Simulation summary

formula, space group, theory, density [g/cm³], energy above competing phases [meV/atom], cohesive energy [eV/atom], experiment
Y2Se3, Fddd, r2SCAN, 4.73, -102, 5.36, density 5.13 g/cm³
VF2, P312, r²SCAN+rVV10, 3.94, 158, 5.13, VF2 (P42/mnm): density 3.96 g/cm³ (293 K)
BaInO2F, Pmma, r2SCAN, 6.56, 74, 4.90, -
KVF3, P63/mmc, PBE, 3.08, 126, 4.53, -